Calculated properties

We ran ωB97M-V/SMD//B3LYP-D4 with no outer waters on the aqueous conversion of [Fe(OH)2(H2O)3] (distorted trigonal bipyramidal, quintet) to [Fe(OH)2(H2O)2] (tetrahedral, quintet) (water gained or lost referenced to the liquid) (remark: not checked against measurements) and found that its ΔG⦵ at 25 °C is -2.0 kJ/mol. When the vapor-phase conversion of B(CH3)3 and Zn(C2H5)2 into B(CH2CH3)(CH3)2 and Zn(C2H5)(CH3) by exchange of ligands is calculated with ωB97M-V//ωB97X-D3(BJ) (remark: not checked against measurements), the 298 K enthalpy of the transition structure for elementary step 2 of 2 on the singlet PES relative to infinitely separated reactants is 6.2 kJ/mol. We ran rev-vdW-DF2//r²SCAN+rVV10 on the ligand transfer F* + Hacac → acac* + HF, which hands acac to a top Zr atom (originally bonded to 5 F and 3 O) on fluorinated m-ZrO2(-111) with 18.0 F/nm² (A = 1.33 nm² per surface cell) (remark: not checked against measurements; the starting site has a lower form; the surface is metastable, as it has a lower form) and found that its adsorption energy before reaction (negative if bound) is -1.09 eV and its ΔE_rxn (separated reactants → separated products, lowest-energy surface configuration found) is -0.32 eV. We ran HISS on substitutional N on the O site in amorphous In-Ga-O (In:Ga = 1:1) (EF at CBM, vs. ½N2 and ½O2, original O-site coordination: 1 Ga (1.83 Å) + 2 In (2.11, 2.16 Å)) (remark: a learned potential made the glass; not checked against measurements, and a related check on crystals missed; one site in one model) and found that its E_f (q = +1) is 5.97 eV and its E_f (q = -1) is 3.67 eV. We ran ωB97X-D3(BJ) on the abstraction reaction Zn(C2H5)2 + OH → Zn(C2H4)(C2H5) + H2O in the gas phase and found that its S(TS) − S(separated reactants) at 298 K and 1 bar on the doublet spin surface is -143.7 J/(mol K) and its change in zero-point energy on going from the free reactants to the doublet transition state is -5.8 kJ/mol. We ran rev-vdW-DF2 on the elementary step *SiHF3 → *SiHF2 + *F on the Si/Ti-terminated (131) facet of TiSi2 (C54 structure, a < b < c) (remark: the barrier may be too low, as DFT didn't follow the whole path) and found that its TS F···Si distance (bond cleavage) is 2.18 Å, its modulus of the imaginary harmonic frequency of the transition structure on a rigid slab is 90 cm⁻¹, its net adsorbate charge at the transition state from Bader analysis is -0.90 e and its zero-point energy correction to the forward activation energy is -0.01 eV. We ran r²SCAN+rVV10 on an orthorhombic (Pca2_1) ZrO2(001) ferroelectric capacitor with Ta-terminated TaC(111) electrodes at zero bias (8 cation layers thick, TaC (NaCl structure) strained to the film's in-plane lattice, single-domain state, abrupt interfaces, polarization zero at cubic fluorite) (remark: not checked against measurements) and found that its polarisation along the film normal at mid-thickness as a proportion of its bulk value is 113 %. When the gas-phase reaction MoCpMe(CO)3 + H2 → MoHMe(CO)3 + CpH is calculated with ωB97M(2)//PBE0-D3(BJ) (remark: not checked against measurements), the 298 K reaction enthalpy is 278.0 kJ/mol.